Calculated properties

[r2SCAN meta-GGA] Ta2Ti4CN2 [C2]: intrinsic resistivity at 300 K = 91 μΩ-cm
[revTPSS] Hg3MgS4 [#121] (remark: doubtful: it includes the strain energy of another functional's geometry): formation enthalpy = -0.4 eV atom⁻¹
[HSE06+D3(BJ)] Ag2TeBr6 [#148]: volume = 28 Å^3/atom
[HSE06 hybrid DFT] GaTi3C [#221] (remark: without LO-TO splitting): top zone-centre optical mode = 727 1/cm
[HISS] Ge3C [R-3m], +1.6% biaxial strain in the (0001) plane: theoretical bandgap energy = 0.0 eV
[GW (G0W0 from r2SCAN)] Zn8SeTe7 [#111]: theoretical bandgap energy = 2.4 eV
[DFT (PBEsol)] Zr3MgN [#47], at a pressure of 4 GPa: volume = 18 Å^3/atom
[GFN1-xTB (tight binding)] CdPb6STe6 [#160]: wavenumber of the lowest-lying optical phonon at the Brillouin zone centre (negative if imaginary) = 32.65 1/cm
[CHGNet 0.3.0 (machine-learned potential)] PtNi [#166], biaxial ε_∥ = +2.25%, (10-10) plane: strain energy E_s = 7.825 meV per atom, avg. in-plane stress (+ = tension) = 4.106 GPa
[r2SCAN meta-GGA] BeHgZnTe3 [Imm2]: volume = 29 Å^3/atom
[PET-OMat-S (machine-learned potential)] Zn6CdPbSe8 [#111] (remark: without LO-TO splitting): top zone-centre optical mode = 208 1/cm
[DFT (PBEsol)] NbVNi2 [Imma]: volume = 13 Å^3/atom